cleavage of the Si–O bond in Si(CH3)F2-OSiH3, a molecular model of low-k organosilicate glass, by aqueous HF + H3O⁺, associative route in 1 M pre-associated etchant with 3 extra explicit solvent waters
functional: LC-ωPBE-D3(BJ)/SMD//B3LYP-D4
remark: this method missed its lab check; the change with temperature is unreliable
per-bond log10 TST rate (rate in s⁻¹) for 1 M preassociated etchant at T = 80 °C: 0.9